Computed values

DFT-PBEsol predicts that a (100) slab of BaPdGe₃ (barium palladium germanide) (≈9 Å thick, Pd → Rh substitution at the outermost Pd sites) has a work function φ of 3.7 eV.
DFT-r2SCAN predicts that a (001) slab of Mo-Co-Ni compound MoCoNi₂ (film thickness ca. 8 Å, {0001} surface in the underlying hexagonal setting, Ir substitution at the outermost Co positions) has a work function φ of 5.3 eV.
DFT (LDA) predicts that the (101) facet of Ca-Ni-Sn compound CaNi₄Sn₂ in I4/mcm, no. 140 (10.9 Å thick layer) has a work function φ of 4.1 eV.
DFT-r2SCAN predicts that the (112̄0) facet of Ru-Pt compound RuPt in R3̄m, no. 166 (4.1 Å thick layer) has a work function φ of 5.0 eV.
DFT-r2SCAN predicts that the (110) facet of NbPtSi (niobium platinum silicide) in Pnma, no. 62 (8.2 Å thick layer) has a work function φ of 4.4 eV.
vdW-DF3-opt2 gives the (101̄0) facet of Zr-Pd-Zn-Al compound Zr₂Pd₄ZnAl in P3̄m1, no. 164 (11.1 Å thick layer) a work function φ of 4.1 eV.
r2SCAN+SOC predicts that the (0001) facet of Sr₃RhN₃ (strontium rhodium nitride) in P6₃/m, no. 176 (7.9 Å thick layer) has a work function φ of 2.9 eV.
DFT-PBEsol gives the (101̄1) facet of Pt-Ag compound Pt₄Ag in R3̄m, no. 166 (7.2 Å thick layer) a work function φ of 5.5 eV.
DFT-PBEsol predicts that the (101) facet of Ti₄CoGe₃ (titanium cobalt germanide) in I4/mcm, no. 140 (11.0 Å thick layer) has a work function φ of 4.1 eV.
DFT-PBEsol predicts that a (001) slab of Mg-Sc-Pt compound MgScPt (film thickness ~8 Å, plane indexed on the ordered lattice, Hf replacing the outermost Sc atoms) has a work function φ of 3.9 eV.
DFT-HSE06 predicts that the (101̄0) facet of Lu-Cu-In compound LuCuIn in P6̄2m, no. 189 (6.3 Å thick layer) has a work function φ of 3.4 eV.
DFT-HSE06 gives a (110) film of Zr4N (about 11 Å thick) a work function φ of 3.0 eV.
r2SCAN+D3(BJ) gives the (110) facet of Ca₄YSe₅ (calcium yttrium selenide) in I4/mmm, no. 139 (11.6 Å thick layer) a work function φ of 2.3 eV.
DFT-r2SCAN predicts that the (0001) facet of W-Cu-Al compound WCuAl in P3₁12, no. 151 (4.2 Å thick layer) has a work function φ of 4.6 eV.
DFT-HSE06 gives the (101) facet of Cs-Ga compound Cs₂Ga₃ in I4/mmm, no. 139 (11.6 Å thick layer) (remark: doubtful) a work function φ of 1.3 eV.
DFT-PBEsol predicts that the (001) β-LiSn surface (4.3 Å thick layer) has a work function φ of 4.0 eV.
HSEsol gives the (001) facet of Ti-In compound TiIn in Pmma, no. 51 (10.2 Å thick layer) a work function φ of 4.8 eV.
DFT-PBEsol predicts that the (010) facet of SrSb₂ (strontium antimonide) in P2₁/m, no. 11 (6.5 Å thick layer) has a work function φ of 3.4 eV.
DFT-r2SCAN gives the (100) facet of Zr-Co-Pt compound ZrCoPt₂ in I4/mmm, no. 139 (3.9 Å thick layer) a work function φ of 4.5 eV.
DFT-r2SCAN gives a (100) slab of Sr₄Sb₂N (film thickness ~10 Å, plane indexed on the ordered lattice, P replacing the outermost Sb atoms) a work function φ of 3.2 eV.
DFT-r2SCAN predicts that the (100) facet of Zr₂Si (zirconium silicide) in I4/mmm, no. 139 (7.7 Å thick layer) has a work function φ of 3.5 eV.
DFT-PBEsol gives the (101̄0) facet of Y-Ni-Ga compound YNi₂Ga in R3̄m, no. 166 (11.8 Å thick layer) a work function φ of 3.7 eV.
DFT-HSE06 gives the (100) surface of AlB2N2P in I-4m2 (4.5 Å film) (remark: doubtful) a work function φ of 4.9 eV.
DFT-HSE06 predicts that the (311) Cu3Au-type VPt₃ surface (3.5 Å thick layer) (remark: doubtful) has a work function φ of 4.9 eV.